First-principles data

1. C2H2* dissociation to 2 CH* on the Al termination of Ni2Al3(10-11): r2SCAN+rVV10//rev-vdW-DF2 (remark: not checked against measurements) reaction energy (each species adsorbed separately) -1.81 eV
2. amorphous InGaZnO_x (In/Ga/Zn molar ratio 2/1/3), O atom (bonded to 1 Ga and 2 Zn; 3.86 Å from the defect) at interstitial H (charge -1; as H on metal; nearest metals Ga at 1.6 Å, In at 1.9 Å, Zn at 2.7 Å, Zn at 3.0 Å and Ga at 3.2 Å): LAK on r2SCAN geometries (remark: such values missed their lab check; a learned potential made the glass; usually not the lowest form at this charge) quadrupole coupling C_Q of ¹⁷O 3.31 MHz
3. gaseous RuH2Cl, name: chlorodihydridoruthenium: G0W0@ωB97X-D3(BJ)//ωB97X-D3(BJ) (remark: not checked against measurements; a species has a lower, rearranged form) binding energy of occupied level 13 (counted from the highest, with levels of like energy grouped) 13.0 eV, binding energy of occupied level 14 (counted from the highest, with levels of like energy grouped) 24.1 eV
4. gas-phase dissociative ionization e⁻ + VCpF → VF⁺ + Cp + 2 e⁻: B2GP-PLYP-D3(BJ)//ωB97X-D3(BJ) (remark: not checked against measurements) thermochemical threshold energy at 0 K 11.96 eV
5. interstitial Sb in amorphous La2O3, charge +3, mean over cells: r²SCAN (remark: a learned potential made the glass; a saddle is unconfirmed) Bader charge of Sb (at the transition state of migration) 1.76 e, net spin moment (at the transition state of migration) 0.0 μB, distance from Sb to its nearest atom (at the transition state of migration) 1.93 Å, strain energy of the glass (at the transition state of migration) 10.05 eV
6. Si(111):H with a single H on every topmost Si atom, O atom (in C3H7O; bonded to C, and to Si of the surface) of reacted acetone (turned into C3H7O (with H from the slab, on Si)), coverage 0.87 per nm²: r2SCAN+rVV10 (remark: other products may be lower) bond length O-C 1.44 Å, bond length O-Si (to the surface) 1.65 Å, height above the adsorbate-free surface's top heavy atom 1.7 Å
7. AlN(10-10), with one NH2 on each top Al and one H on each top N, band of the bend of NH bonded to three Al (the 3rd highest in wavenumber of 3 such; 2 modes per cell) at the reacting site after the step N-H* + N-Hf(NH2)3* → (N)2Hf(NH2)2* + NH3 (earlier: HfCl4 binds at N-H and loses Cl as HCl, then NH3 replaces the grafted group's Cl with NH2, releasing HCl (three times)), 0.9 nm² cell: rev-vdW-DF2 (remark: the product may have lower forms) harmonic wavenumber (intensity-weighted mean) 911 cm-1
8. F diffusion along the coincidence interface of Rh(111) with N-terminated WC-type TaN(0001), matched at 16:13 surface cells, rotated by 13.9°, TaN strained by 1.5% and 1.5%: PBEsol (remark: the same calculation in r2SCAN missed its lab check; an idealized interface) energy of the substitutional F above the most stable state of F there 0.00 eV, energy of the pair of substitutional F and a vacancy on Rh sites above the most stable state of F there 0.13 eV